DFT results

Q: What does transition-state theory on r2SCAN+rVV10 give for tricarbonyl(trimethylenemethane)ruthenium adsorbed on a full inhibitor layer of butyltrihydroxysilane (bound by Si(nBu)(OH)3 + H* → SiC4H11O2* + H2O; 2.8 per nm²), less one molecule per cell, on amorphous SiO2 with 4.1 OH/nm² (1.45 nm² cell, gas at 10 Pa) (remark: not checked against measurements; one patch of a glass that a learned potential made; the slab has a lower form; with estimated vibrations)?
A: The log10(equilibrium coverage) of the molecularly adsorbed species at 250 °C, as a fraction of sites and with reactions neglected is -8.1.

Q: What does transition-state theory on rev-vdW-DF2//r2SCAN+rVV10 give for (benzene)(1,3-cyclohexadiene)ruthenium adsorbed on a full inhibitor layer of (dimethylamino)trimethylsilane (bound by SiMe3(NMe2) → SiC5H14N* + ½ H2; 1.9 per nm²), less one molecule per cell, on bare Ru(0001) (1.57 nm² cell, gas at 10 Pa) (remark: not checked against measurements; with estimated vibrations)?
A: The log10(equilibrium coverage) of the molecularly adsorbed species at 250 °C, as a fraction of sites and with reactions neglected is 0.0.

Q: What does transition-state theory on r2SCAN+rVV10 give for tetrakis(ethylmethylamido)hafnium adsorbed on a full inhibitor layer of aniline (bound by aniline → C6H6N* + ½ H2; 2.0 per nm²), less one molecule per cell, on clean W(110) (1.48 nm² cell, gas at 10 Pa) (remark: not checked against measurements; with estimated vibrations)?
A: The log10(equilibrium coverage) of the molecularly adsorbed species at 250 °C, as a fraction of sites and with reactions neglected is 0.0.

Task: estimate the transition-state theory on optB88-vdW//r2SCAN+rVV10 result for tetrakis(dimethylamido)hafnium adsorbed on bare a-HfO2 (1.19 nm² cell, gas at 10 Pa) (remark: not checked against measurements; one patch of a glass that a learned potential made; the adsorbed molecule has a nearly broken bond).
Answer: log10(equilibrium coverage) of the molecularly adsorbed species at 250 °C, as a fraction of sites and with reactions neglected 0.0

Task: estimate the transition-state theory on ωB97M-V//r2SCAN+rVV10 result for ZrCl4 adsorbed on amorphous Si3N4 with 4.3 NH2 and 4.3 NH per nm² (1.16 nm² cell, gas at 10 Pa) (remark: not checked against measurements; one patch of a glass that a learned potential made; the slab has a lower form).
Answer: log10(equilibrium coverage) of the molecularly adsorbed species at 250 °C, as a fraction of sites and with reactions neglected 0.0

Task: estimate the transition-state theory on rev-vdW-DF2//r2SCAN+rVV10 result for Mo(CO)6 adsorbed on a full inhibitor layer of ethanol (bound by EtOH + OH* → C2H5O* + H2O; 5.4 per nm²), less one molecule per cell, on amorphous Al2O3 with 7.2 OH per nm² (1.11 nm² cell, gas at 10 Pa) (remark: not checked against measurements; one patch of a glass that a learned potential made; the slab has a lower form; with estimated vibrations).
Answer: log10(equilibrium coverage) of the molecularly adsorbed species at 250 °C, as a fraction of sites and with reactions neglected -7.9

Task: estimate the transition-state theory on optB88-vdW//r2SCAN+rVV10 result for MoO2Cl2 adsorbed on a full inhibitor layer of hexamethyldisilazane (bound by SiMe3(NHSiMe3) → Si2C6H18N* + ½ H2; 1.7 per nm²) on clean (100)-oriented TiN surface (1.78 nm² cell, gas at 10 Pa) (remark: not checked against measurements; its electronic state is in doubt; with estimated vibrations).
Answer: log10(equilibrium coverage) of the molecularly adsorbed species at 400 °C, as a fraction of sites and with reactions neglected 0.0

Q: What does transition-state theory on r2SCAN+rVV10 give for MoO2Br2 adsorbed on a full inhibitor layer of acetic acid (bound by AcOH → C2H3O* + O* + ½ H2; 3.9 per nm²), less one molecule per cell, on bare Mo(110) (1.54 nm² cell, gas at 10 Pa) (remark: not checked against measurements; with estimated vibrations)?
A: The log10(equilibrium coverage) of the molecularly adsorbed species at 400 °C, as a fraction of sites and with reactions neglected is 0.0.